When the (10-10) face of Ta2GaC MAX phase [No. 194] is calculated with r²SCAN, the surface energy is 2.06 J/m2. We ran r²SCAN+rVV10 on the (10-10) face of barium fluorogermanate (BaGeF6) [No. 166] and found that its surface energy is 0.50 J/m2. When the (211) face of BaAgTiNbO6 [No. 216] is calculated with r²SCAN (remark: may be polar), the surface energy is 1.85 J/m2. When the (211) face of BaInNb2O6 [No. 225] is calculated with r²SCAN, the surface energy is 0.88 J/m2. We ran r²SCAN on the (101) face of RuBe3 [No. 51] (remark: may be polar) and found that its surface energy is 2.63 J/m2. We ran r²SCAN on the (21-30) face of AuBe2 [No. 194] and found that its surface energy is 1.58 J/m2. We ran r²SCAN on the (10-13) surface of Ti4GeB2N2 [P-6m2] and found that its surface energy is 2.09 J/m2. When the (0001) face of MgSiTe3 [No. 148] is calculated with r²SCAN+rVV10, the surface energy is 0.14 J/m2. When the (001) face of Pb3MoO6 [No. 2] is calculated with r²SCAN, the surface energy is 0.26 J/m2. We ran r²SCAN+U on the (110) face of NaAg3Bi2Ni4V6O24 [No. 24] and found that its surface energy is 0.80 J/m2. When the (100) face of iron ditelluride (FeTe2) [No. 205] is calculated with r²SCAN+rVV10, the surface energy is 0.51 J/m2. When the (101) face of Ni2InP [No. 59] (spin polarization neglected) is calculated with PBEsol, the surface energy is 1.27 J/m2. When the (221) face of Zr2NbAl [No. 63] is calculated with r²SCAN, the surface energy is 1.83 J/m2. We ran r²SCAN on the (111) face of ZrNiBi [No. 216] (spin polarization neglected) and found that its surface energy is 0.92 J/m2. We ran r²SCAN on the (110) face of W2Si3O12 [No. 15] and found that its surface energy is 0.92 J/m2. When the (211) face of TmAcSc2O6 [No. 26] is calculated with r²SCAN, the surface energy is 1.29 J/m2.